DFT results

Within PBEsol+U, SrCuAl2 (space group R-3m) is found to have a density of electronic states g(E) within roughly 0.4 eV on either side of the Fermi level of 0.585 states/eV per atom.
Sr4IrRuO8 (space group Cmmm) was studied in BLYP, where its density of electronic states g(E) within roughly 0.4 eV on either side of the Fermi level equals 0.380 states/eV per atom, its degree of spin polarisation around EF equals -7.73 % and its maximum spin magnetic moment on a single atom equals 1.183 μB.